First-principles data

Task: estimate the LDA result for cubic MgHfPtZn(110) (F4̄3m, cubic) (slab thickness = 4.5 Å).
Answer: DOS within ~0.2 eV of E_F 0.751 states/eV per atom

Q: What does HISS+SOC give for a neutral Se vacancy defect (VSe) (site 1 of 3) in a sheet of Hf₂Pt₃S₇Se₃ (30-site supercell) (remark: doubtful)?
A: The calculated largest energy gap near the Fermi level is 1.487 eV.

Q: What does HSE06 give for hexagonal Nb₄AgSnC₂(112̄0) (P6̄m2, hexagonal) (slab thickness = 4.8 Å)?
A: The DOS within ~0.2 eV of E_F is 0.520 states/eV per atom.

Task: estimate the r2SCAN+rVV10 result for tetragonal CaZn₂AlSi(100) (I4̄m2, tetragonal) (slab thickness = 6.0 Å).
Answer: surface formation energy 1.20 J/m^2

Q: What does r2SCAN+SOC give for tetragonal Rh₃Si(101) (I4/mcm, tetragonal) (slab thickness = 6.5 Å)?
A: The DOS within ~0.2 eV of E_F is 0.968 states/eV per atom.

Q: What does r2SCAN+D3(BJ)-ATM+SOC give for monoclinic ordered PtS₁.₂₅Te₀.₇₅ (Pm, monoclinic)?
A: The calculated energy gap is 0.00 eV.

Q: What does PBEsol+SOC give for orthorhombic ordered MgCo₂As₀.₅P₁.₅ (Amm2, orthorhombic)?
A: The DOS within ~0.4 eV of E_F is 0.600 states/eV per atom and the formation energy referenced to the I4/mmm phases of MgCo₂P₂ and MgCo₂As₂ is 10.91 meV atom⁻¹.

Task: estimate the LDA result for a Sb-for-Te substitution (SbTe) (site 2 of 2) in monoclinic ordered GeSe₀.₂₅Te₀.₇₅ (Cm, monoclinic) (1 in every 9 substituted).
Answer: calculated gap between the highest occupied and lowest unoccupied levels 0.000 eV

Task: estimate the HSE12s result for monoclinic AuAlS₂ (C2/c, monoclinic).
Answer: calculated smallest direct gap 2.165 eV

Q: What does HSE12+SOC give for Li4SrBi2 (R-3m)?
A: The effective mass of electrons is 0.31 m_e.

Task: estimate the HSE06 result for monoclinic AgHg₂InS₄(010) (Cm, monoclinic) (slab thickness = 8.2 Å).
Answer: VBM depth below vacuum 6.21 eV

Task: estimate the GAM result for a neutral V vacancy (14-fold site) in Ti4V9 (R-3m) (52-atom cell, Ti-rich) (remark: doubtful: it includes the strain energy of another functional's geometry).
Answer: energy of formation 2.56 eV